[r2SCAN molecular dynamics] pristine GaAs(110) after an uptake of 5.9 Cl atoms nm⁻², recoil ejection of GaCl from the surface, outward-normal kick to GaCl (2× Ga-As, 1× Ga-Cl surface bonds, Ga at −1.95 Å relative to the highest atom), 1.35 nm² cell area, 0 K, one trajectory, 4.296 eV recoil: force pulling the GaCl back (at 21.09 fs) = 2.16 eV/Å, force pulling the GaCl back (at 42.07 fs) = 2.42 eV/Å, force pulling the GaCl back (at 66.58 fs) = 1.98 eV/Å, force pulling the GaCl back (at 102.31 fs) = 0.88 eV/Å, force pulling the GaCl back (at 151.43 fs) = 0.16 eV/Å, force pulling the GaCl back (at 205.01 fs) = 0.14 eV/Å